Computed values

We ran DFT (r2SCAN) on substitutional nitrogen on the oxygen site next to substitutional nitrogen on the oxygen site in ZrSiO4 (I41/amd) (defect charge of 0) (remark: such values missed their lab check, which had only other elements) and found that its Zr 3d initial-state CLS (binding-energy scale, perfect-crystal reference) of one atom at a distance of 2.0 Å from the defect centre is -0.92 eV, its Zr 3d initial-state CLS (binding-energy scale, perfect-crystal reference) of one atom at a distance of 2.7 Å from the defect centre is -0.13 eV and its Zr 3d initial-state CLS (binding-energy scale, perfect-crystal reference) of one atom at a distance of 5.7 Å from the defect centre is 0.32 eV.
We ran DFT (r2SCAN) on an oxygen vacancy next to substitutional hafnium on the zirconium site in m-ZrO2 (q = +2, 3-fold coordinated O site, host O–Zr bond lengths 2.05–2.16 Å) (remark: such values missed their lab check, which had only other elements) and found that its Zr 3d initial-state CLS (binding-energy scale, perfect-crystal reference) of one atom at a distance of 2.9 Å from the defect centre is 0.38 eV, its Zr 3d initial-state CLS (binding-energy scale, perfect-crystal reference) of one atom at a distance of 3.3 Å from the defect centre is 0.47 eV, its Zr 3d initial-state CLS (binding-energy scale, perfect-crystal reference) of one atom at a distance of 3.8 Å from the defect centre is 0.55 eV, its Zr 3d initial-state CLS (binding-energy scale, perfect-crystal reference) of one atom at a distance of 4.4 Å from the defect centre is 0.26 eV and its Zr 3d initial-state CLS (binding-energy scale, perfect-crystal reference) of one atom at a distance of 5.7 Å from the defect centre is 0.51 eV.